At the rev-vdW-DF2 with HSE06 band edges level, interstitial Mo in AlInP2 in P-4m2 (Δμ_i = 0 for all elements, relative to the elemental phases) (remark: a lower state may be missing; not checked against measurements) shows a formation energy with the Fermi level at midgap of 3.47 eV and a ground-state defect charge for E_F − E_V = E_g/2 of 0.00 e.